Calculated properties

tetragonal LuSi2NbO8 [I-4m2] | MACE-MPA-0 (machine-learned potential) | mean atomic volume 11.2 A^3/atom
Sn4PbS3Te2 [R3m], (11-20) surface, 8.6 Å film | DFT (PBEsol) (remark: doubtful: it includes the strain energy of another functional's geometry) | specific surface energy 0.29 J/m^2
GaCsS2-mC16, (001) surface, thickness t = 11.1 Å | DFT (PBE) | theoretical electronic band gap 2.65 eV
B1 hafnium carbide, (001) surface, thickness t = 9.2 Å | DFT (PBEsol) | mean distance to the closest neighbouring atom 2.253 Å | slab thickness between the outermost nuclei 6.923 Å | min. internuclear distance 2.210 Å
orthorhombic CaRuO3 (calcium ruthenium trioxide) [Pnma], (100) surface, thickness t = 8.3 Å | DFT (PBEsol) (remark: doubtful) | electronic DOS in a window of about ±0.2 eV centered on the Fermi energy 0.570 states/eV per atom
monoclinic VNbTa2O10 [Pm] | MACE-MPA-0 (machine-learned potential) | Γ-point frequency of the computational cell's topmost phonon branch 951.9 cm^-1
monoclinic NbYSe4 [P2/m], W substituting for Nb, 1 out of 4 | DFT (LDA) (remark: doubtful: it includes the strain energy of another functional's geometry) | substitution energy 1.85 eV
beta-indium monoselenide [P6_3/mmc], isolated sheet, 1 layer thick | PET-OMat-S+D3(BJ) (machine-learned potential) | minimum optical phonon frequency ω_min at the Γ point (imaginary modes negative) 26.59 cm^-1
1T-PtSSe, neutral vacancy on the Pt sublattice, 27 atoms per supercell | DFT (PBE) (remark: doubtful) | electronic DOS in a window of about ±0.4 eV centered on the Fermi energy 0.254 states/eV per atom
LiAgGa2Te4 [I-4], K substituting for Ag, 1 in 4 | DFT (r2SCAN) | substitution energy -0.69 eV
TiSi (titanium monosilicide), thin film exposing the (100) face, thickness ~7 Å, Hf replacing the outermost Ti atoms | DFT (PBEsol) | electronic DOS in a window of about ±0.2 eV centered on the Fermi energy 0.514 states/eV per atom
trigonal AlIn2As3 [P3m1], (11-20) surface, thickness t = 8.5 Å | DFT (PBE) | E_vac − E_CBM 3.99 eV
tetragonal SrTiO3 (strontium titanate) [P4mm], neutral vacancy on the O sublattice (4-fold site), 40-atom supercell, elemental reference states | DFT (PBE) | formation enthalpy 5.06 eV
B20 cobalt monogermanide, (001) surface, thickness t = 9.3 Å | DFT (PBE) | work function Φ 4.48 eV
Ag2PdSn [P3m1], (11-20) surface, 6.1 Å film | DFT (PBEsol) | work function Φ 4.33 eV
tetragonal Ni2B (dinickel boride) [I4/mcm], (100) surface, thickness t = 9.8 Å | DFT (LDA) | work function Φ 4.55 eV
orthorhombic ordered Hf0.75Ti0.25O2 [Immm] | MACE-MPA-0 (machine-learned potential) | mean atomic volume 12.2 A^3/atom
orthorhombic ordered Hf0.5Ti0.5N [Pmmn] | DFT (PBE) | ΔHf -1.73 eV/atom
monoclinic SiGe2N4 [P2_1/m] | DFT (PBEsol) (remark: doubtful) | ΔHf -0.54 eV/atom
Pt3PdSi4 [Pm], Fe substituting for Pt (site 2 of 3), 1 in 12 | DFT (PBEsol) | substitution energy 0.06 eV
Ni4GeSi [Pmn21] | DFT (PBEsol) | electronic DOS in a window of about ±0.4 eV centered on the Fermi energy 0.434 states/eV per atom
InP, (001) film, about 14 Å thick, with B for the outermost In | DFT (PBE) (remark: doubtful) | electronic DOS in a window of about ±0.2 eV centered on the Fermi energy 0.445 states/eV per atom
Tl2O (thallium(I) oxide), neutral vacancy on the O sublattice in a sheet, 36 atoms per supercell | DFT (PBEsol) (remark: doubtful) | work function Φ 3.98 eV
monoclinic NbVC2 [C2/m] | PET-OMAD-S (machine-learned potential) | elastic Debye temperature θD 727.8 K
monoclinic Ge2BiSbTe5 [Cm] | WC (remark: doubtful: the gap is so narrow that the bands may be crossed or inverted) | theoretical min. direct gap 0.186 eV
monoclinic ordered AlP0.75Sb0.25 [Cm] | DFT (PBE) | average bond length from P to its 4 closest atoms 2.413 Å
tetragonal MgLaSi [I4_1md], (110) surface, thickness t = 4.6 Å | DFT (LDA) | work function Φ 3.49 eV
GdY5 [Amm2], Sc substituting for Gd, 25% Sc | DFT (PBEsol) | electronic DOS in a window of about ±0.4 eV centered on the Fermi energy 1.702 states/eV per atom | spin polarization near EF -5.35 % | net spin magnetic moment per cell 23.13 Bohr magnetons | highest spin moment of any atom 7.294 Bohr magnetons
cubic WHf [Pm-3m], (110) surface, thickness t = 14.0 Å | DFT (PBE) | work function Φ 4.34 eV
tetragonal Ni3Co3Fe2 [P4mm], neutral antisite Co on the Fe sublattice (next to 8 Co and 4 Ni), 32 atoms per supercell | DFT (PBEsol) | average outward relaxation of the first-neighbor shell around the defect -0.013 Å | maximum displacement of a host atom from its unrelaxed position 0.019 Å
In3GaSe4 [Cm] | HSE06@PBE | theoretical electronic band gap 0.90 eV
BNbO4 [I41/amd], (110) surface, 4.4 Å film | DFT (PBE) | E_vac − E_CBM 5.44 eV